DFT results

Calculations on GaBPSb (P3m1) (ε = -4.5% along [0001], all other strain components zero) with PBE yield a strain energy Es of 30.34 meV atom⁻¹ and a uniaxial stress (tension positive) of -11.34 GPa.
Calculations on L12 Pd₃La ((001) plane strained biaxially by -3.6%, remaining dimensions unchanged) with PET-OMAD-S (machine-learned potential) (remark: without LO-TO splitting) yield a maximum zone-center phonon frequency (no LO-TO splitting) of 217 cm⁻¹.